Calculated properties

Formula & Case & Method & Result \\
\hline
second transition state in the aqueous oxidation of the Si-H bond of Si(GeH3)(SiH3)2-H (a cluster model of SiGe) by H2O2 & 3 further explicit waters, etchant at 1 mol/L, multistep oxidation; at this point: H-O forms, Si-H breaks and O-O breaks & ωB97M-V/SMD//B3LYP-D4 & Si–H(leaving group) Wiberg bond index 0.70; intrinsic atomic orbital (IAO) charge on the Si center 0.37 e; charge of the departing H atom in the intrinsic atomic orbital basis -0.10 e \\
transition state in the aqueous cleavage of the Si-H bond of Si(CH3)3-H (a cluster model of hydrogen-rich SiC or SiCO) by HF & 3 further explicit waters, etchant at 1 mol/L, direct path with no adduct; at this point: Si-F forms, Si-H breaks and 4 H transfers & ωB97M-V/SMD//B3LYP-D4 & Si–H(leaving group) Wiberg bond index 0.59; intrinsic atomic orbital (IAO) charge on the Si center 1.33 e; charge of the departing H atom in the intrinsic atomic orbital basis -0.35 e; forming-bond Si–F Wiberg index 0.31 \\
intermediate in the aqueous oxidation of the Si-H bond of Si(SiH3)(OH)2-H (a cluster model of silicon) by H2SO5 & 3 further explicit waters, etchant at 1 mol/L, its parts already together, multistep oxidation; at this point: adduct & ωB97M-V/SMD//B3LYP-D4 & Si–H(leaving group) Wiberg bond index 0.88; intrinsic atomic orbital (IAO) charge on the Si center 1.17 e; charge of the departing H atom in the intrinsic atomic orbital basis -0.17 e \\
second transition state in the aqueous cleavage of the Si-H bond of Si(SiH3)3-H (a cluster model of silicon) by HF & 4 further explicit waters, etchant at 1 mol/L, associative path; at this point: Si-H breaks and H transfer & ωB97M-V/SMD//B3LYP-D4 & Si–H(leaving group) Wiberg bond index 0.33; intrinsic atomic orbital (IAO) charge on the Si center 0.45 e; charge of the departing H atom in the intrinsic atomic orbital basis -0.31 e \\